compound & space group & system & functional & ΔE_sub [eV] \\
\hline
Cu10ZrSr & Pmmm, no. 47 & zinc substitutional on copper (site 2 of 5), 1/20 substitution & r²SCAN+SOC & -0.30 \\